Computed values

Q: What does DFT (r2SCAN) give for three-coordinated Si defect (2 × Si, 1 × O neighbors) near the interface of Si(001) with HfO2 (0.4 Å into the Si from interface 1, the upper (001) face of Si against HfO2, total charge 0, reaction: Si-H + HF → Si-F + H2) (remark: one path at one site in one model; not checked against measurements)?
A: The energy of the initial state relative to the neutral passivated site alone and HF in the gas is 0.00 eV, the energy of the transition state relative to the neutral passivated site alone and HF in the gas is 0.65 eV, the energy of the final state relative to the neutral passivated site alone and HF in the gas is -1.02 eV and the reaction energy from separated reactants to separated products is -1.28 eV.